DFT results

monoclinic HfO2 (P21/c), (N_O–C_O) defect complex, charge +2, at a 3-fold site of O, C1 symmetry, atom: the defect's C, with 1 N and 2 Hf as neighbours by r²SCAN -> on-site force constant along the stiffest axis (all other atoms fixed) 72.8 eV/Å², middle eigenvalue of the on-site force-constant matrix with all other atoms held fixed 12.2 eV/Å², on-site IFC (softest axis, other atoms fixed) 6.00 eV/Å²